DFT results

1. amorphous InGaZnO4 cooled from the melt at 3 K/ps, O atom (bonded to 1 In and 2 Ga; 3.50 Å from the defect) at an O vacancy holding two H (charge 0; as two H on metals; the missing O was bonded to 2 In and 1 Zn; nearest metals In at 2.0 Å, In at 2.1 Å, Zn at 2.2 Å, Ga at 2.9 Å and Zn at 3.3 Å): r2SCAN (remark: such values missed their lab check; a learned potential made the glass) ¹⁷O quadrupolar coupling constant C_Q 5.06 MHz, EFG asymmetry parameter η 0.85